Computed values

Crystal; Space group; System; Functional; Average Al–N bond length over 4 bonds to the defect Al [Å]
β-Si3N4; P6_3/m, #176; Al_{Si} defect, charge state -1, Cs symmetry; HSE06 at r2SCAN's lattice; 1.831